First-principles data

Compound; Case; Method; Remark; Result
thermal atomic layer deposition of Mo on Mo(110) using MoO2F2 and 1,3-cyclohexadiene; doses: 10 Pa for 2 s then 100 Pa for 10 s, with 5 s purges, chd: 1,3-cyclohexadiene; a mean-field microkinetic model on rev-vdW-DF2 (worse than guessing on published processes); "this model missed its lab check; saturation is unsure, as dense layers rebuild the surface; no growth of Mo, with solid C favoured; that may be false, as this functional puts deposition too far uphill"; net Mo growth per cycle (200 °C) 0.00 atoms/nm²
Mo3Si thermal ALD with alternating MoBr4 and SiH3CH3 pulses, MoBr4 first, on Si-terminated Mo3Si(110); doses: 10 Pa for 2 s then 100 Pa for 10 s, with 5 s purges; a mean-field microkinetic model on optB88-vdW//rev-vdW-DF2 (worse than guessing on published processes); "this model missed its lab check; growth from the precursor alone may be false; saturation is unsure, as dense layers rebuild the surface; no growth of Mo3Si, with solid C favoured; that may be false, as this functional puts deposition too far uphill; not yet steady"; "net Mo growth per cycle (200 °C) 0.00 atoms/nm²; net Si growth per cycle (200 °C) 0.018 atoms/nm²"
thermal ALD of MoSi2 on Si-terminated tetragonal MoSi2(112) using Mo(C6H6)2, SiH4 and H2 in sequence; doses: 10 Pa for 2 s then 100 Pa for 10 s then 100 Pa for 10 s, with 5 s purges; a mean-field microkinetic model on rev-vdW-DF2 (worse than guessing on published processes); "this model missed its lab check; the model has no sink for the precursor's carbon, so any that stays limits growth; saturation is unsure, as dense layers rebuild the surface; self-limited growth, with solid SiC favoured"; "net Mo growth per cycle (300 °C) 0.32 atoms/nm²; net Si growth per cycle (300 °C) 0.65 atoms/nm²"